Calculated properties

We ran r2SCAN+rVV10 on NbSeI3 (space group C2/c, #15) and found that its elastic shear modulus is 8.3 GPa, its elastic modulus is 21.5 GPa, its Poisson ratio (ν) is 0.30, its density is 5.43 g/cm^3, its bulk modulus −V(∂P/∂V) is 15.8 GPa and its AU is 3.7.
When Mg16MnAl12 (space group Cm, #8) is calculated with DFT (r2SCAN), the elastic shear modulus is 30.3 GPa, the elastic modulus is 76.7 GPa, the Poisson ratio (ν) is 0.27, the density is 2.27 g/cm^3, the bulk modulus −V(∂P/∂V) is 55.0 GPa and the AU is 0.28.
When ScZrNi2Sn2 (space group R3m, #160) is calculated with DFT (r2SCAN), the elastic shear modulus is 59.1 GPa, the elastic modulus is 152 GPa, the Poisson ratio (ν) is 0.28, the density is 7.09 g/cm^3, the bulk modulus −V(∂P/∂V) is 116 GPa and the AU is 0.15.
When YMn2GeSi (space group I4mm, #107) is calculated with DFT (r2SCAN), the elastic shear modulus is 59.8 GPa, the elastic modulus is 147 GPa, the Poisson ratio (ν) is 0.23, the density is 5.72 g/cm^3, the bulk modulus −V(∂P/∂V) is 90.5 GPa and the AU is 0.03.